* Zn3CuBa [I4mm]: PET-OMAD-S (machine-learned potential) (remark: doubtful: it relaxed to a cell whose proportions differ from the given one's by over 8%) elastic constant C44 22.05 GPa, isotropic Poisson ratio (VRH) 0.390, longitudinal wave velocity of the polycrystalline aggregate 3.216 km s⁻¹, polycrystalline transverse sound velocity 1.367 km s⁻¹, Debye characteristic temperature from elastic data 168.4 K
* Rh4SiP [R-3m]: PET-OMat-S (machine-learned potential) elastic constant C44 121.0 GPa, isotropic Poisson ratio (VRH) 0.357, longitudinal wave velocity of the polycrystalline aggregate 5.870 km s⁻¹, polycrystalline transverse sound velocity 2.767 km s⁻¹, Debye characteristic temperature from elastic data 380.5 K
* Zn3V [Pm-3m]: LDA elastic constant C44 105.1 GPa, isotropic Poisson ratio (VRH) 0.272, longitudinal wave velocity of the polycrystalline aggregate 5.684 km s⁻¹, polycrystalline transverse sound velocity 3.180 km s⁻¹, Debye characteristic temperature from elastic data 449.5 K
* ZrSiC2 [P3m1]: PET-OMAD-S (machine-learned potential) elastic constant C44 31.02 GPa, isotropic Poisson ratio (VRH) 0.348, longitudinal wave velocity of the polycrystalline aggregate 7.126 km s⁻¹, polycrystalline transverse sound velocity 3.444 km s⁻¹, Debye characteristic temperature from elastic data 487.4 K
* In4P2BiSb [P3m1]: HSE06 elastic constant C44 19.62 GPa, isotropic Poisson ratio (VRH) 0.300, longitudinal wave velocity of the polycrystalline aggregate 3.761 km s⁻¹, polycrystalline transverse sound velocity 2.011 km s⁻¹, Debye characteristic temperature from elastic data 213.2 K
* CuAgY [I4mm]: PET-OMAD-S (machine-learned potential) elastic constant C44 34.25 GPa, isotropic Poisson ratio (VRH) 0.338, longitudinal wave velocity of the polycrystalline aggregate 4.091 km s⁻¹, polycrystalline transverse sound velocity 2.024 km s⁻¹, Debye characteristic temperature from elastic data 254.4 K
* Al3PAsSb [P3m1]: PET-MAD-S 1.6 (machine-learned potential) elastic constant C44 33.45 GPa, isotropic Poisson ratio (VRH) 0.264, estimated Vickers hardness (empirical correlation) 5.440 GPa, longitudinal wave velocity of the polycrystalline aggregate 5.641 km s⁻¹, polycrystalline transverse sound velocity 3.193 km s⁻¹, Debye characteristic temperature from elastic data 365.6 K
* Al3Ru4Mo [P4/mmm]: PET-OMat-S (machine-learned potential) elastic constant C44 101.1 GPa, isotropic Poisson ratio (VRH) 0.293, longitudinal wave velocity of the polycrystalline aggregate 6.499 km s⁻¹, polycrystalline transverse sound velocity 3.518 km s⁻¹, Debye characteristic temperature from elastic data 486.3 K
* NaK2I3 [P-3m1]: PET-OMat-S (machine-learned potential) elastic constant C44 8.53 GPa, isotropic Poisson ratio (VRH) 0.269, longitudinal wave velocity of the polycrystalline aggregate 2.515 km s⁻¹, polycrystalline transverse sound velocity 1.413 km s⁻¹, Debye characteristic temperature from elastic data 134.4 K
* ordered Mg0.75Hg0.25S [P-43m]: GAM elastic constant C44 31.27 GPa, isotropic Poisson ratio (VRH) 0.319, longitudinal wave velocity of the polycrystalline aggregate 4.812 km s⁻¹, polycrystalline transverse sound velocity 2.483 km s⁻¹, Debye characteristic temperature from elastic data 286.7 K
* LiNaAl2S4 [I-4]: PET-MAD-S 1.6 (machine-learned potential) elastic constant C44 29.05 GPa, isotropic Poisson ratio (VRH) 0.318, longitudinal wave velocity of the polycrystalline aggregate 5.760 km s⁻¹, polycrystalline transverse sound velocity 2.978 km s⁻¹, Debye characteristic temperature from elastic data 356.8 K
* BaBeSbH [P3m1]: PET-OMAD-S (machine-learned potential) elastic constant C44 38.88 GPa, isotropic Poisson ratio (VRH) 0.206, longitudinal wave velocity of the polycrystalline aggregate 4.128 km s⁻¹, polycrystalline transverse sound velocity 2.513 km s⁻¹, Debye characteristic temperature from elastic data 302.0 K
* SrBaLi2As2 [P-3m1]: SevenNet-l3i5 (machine-learned potential) elastic constant C44 24.10 GPa, isotropic Poisson ratio (VRH) 0.243, longitudinal wave velocity of the polycrystalline aggregate 4.004 km s⁻¹, polycrystalline transverse sound velocity 2.333 km s⁻¹, Debye characteristic temperature from elastic data 260.6 K
* CaRh3GaGe [P-6m2]: PBEsol elastic constant C44 85.36 GPa, Drude ħω_p (rms average over x, y and z) 5.512 eV, in-plane Drude plasma frequency 2.962 eV, Drude plasma frequency for light polarized along c 8.579 eV, direction-averaged resistivity scaling figure of merit (ρ0λ) 11.56 10⁻¹⁶ Ω m², in-plane ρλ product 31.10 10⁻¹⁶ Ω m²
* ordered Sc0.8In0.2N [I4/m]: PET-OMat-S (machine-learned potential) elastic constant C44 143.7 GPa, isotropic Poisson ratio (VRH) 0.215, longitudinal wave velocity of the polycrystalline aggregate 8.333 km s⁻¹, polycrystalline transverse sound velocity 5.021 km s⁻¹, Debye characteristic temperature from elastic data 725.6 K
* ordered Ga0.4Al0.6Bi [I-4m2]: PBEsol elastic constant C44 27.13 GPa, isotropic Poisson ratio (VRH) 0.286, longitudinal wave velocity of the polycrystalline aggregate 3.279 km s⁻¹, polycrystalline transverse sound velocity 1.794 km s⁻¹, Debye characteristic temperature from elastic data 187.7 K